DFT results

B3LYP-D4/C-PCM with 12 explicit outer waters run on [As(C4H3O6)(OH)3]- (solvent: water), octahedral, singlet, ligand bound by 2 alcohol O and 1 carboxyl O, protonated at carboxyl O; ligand, in any protonation state: L-tartrate finished: mean bond length from As to the ligand's alcohol O = 1.891 Å, avg. d(As–O_carboxyl) = 1.991 Å, mean As–OH bond distance = 1.803 Å, H-bond count with outer waters (solute as donor) = 3, hydrogen-bond number NHB (donor: outer waters, acceptor: solute) = 7
LC-ωPBE-D3(BJ)/SMD//B3LYP-D4 run on aqueous cleavage of the Si-H bond of Si(OSiH3)3-H (a cluster model of silicon's native oxide) by OH⁻ with N(CH3)4⁺, associative mechanism, 3 additional explicit waters, preformed etchant complex at 1 mol/L (remark: this method missed its lab check) finished: G(reactant complex) − G(separated reactants) at 25 °C = 33.1 kJ mol⁻¹, free energy of the Si–O bond-forming transition state TS1 relative to the isolated reactants at 25 °C = 49.1 kJ mol⁻¹, ΔG(INT1, adduct) at 25 °C relative to separated reactants = -4.6 kJ mol⁻¹, Gibbs free energy of TS2 (Si–H bond cleavage) relative to the separated reactants at 25 °C = 43.9 kJ mol⁻¹, free energy of intermediate 2, with the bond cleaved and a new group on the centre, relative to the isolated reactants at 25 °C = 17.2 kJ mol⁻¹, Gibbs free energy of TS3 (H transfer) relative to the separated reactants at 25 °C = 36.1 kJ mol⁻¹
PBEsol ΔSCF on r2SCAN geometries run on stack of ZrO2 (monoclinic, (010) orientation) between TiN(001) electrodes with its oxygen content raised by 5.5 atoms/nm², added Cl atom (bonded to 1 Ti at 2.39 Å and 2 Zr at 2.47 to 2.70 Å; 2.1 Å into the monoclinic ZrO2(010) from the electrode's outer plane) at Cl on O's site (2.1 Å into the monoclinic ZrO2(010) from the electrode's outer plane) in a stack (remark: atoms' shifts narrowly missed their lab check; one small model of the interface; the oxide's binding energies are probably too high) finished: BE(Cl 2p3/2) from the Fermi level after calibration against a single measured line = 199.24 eV
RPBE ΔSCF on r2SCAN+rVV10 geometries run on clean Mo(110) surface, O atom (bonded to C, and to 3 Mo of the surface) of intact adsorbed acetic acid, surface concentration Γ = 0.89 nm⁻² (remark: not checked against measurements) finished: O 1s CLS vs. C-bonded O in gas-phase AcOH (WF of the adsorbate-free surface added) = -1.85 eV